According to DFT-PBEsol, Sc8AsPS4 (space group Amm2) (remark: doubtful: the cell and its end members may not have kept one structure) has an alloy formation enthalpy from the Cmcm parent compounds Sc4AsS2 and Sc4PS2 of 0.203 meV/atom.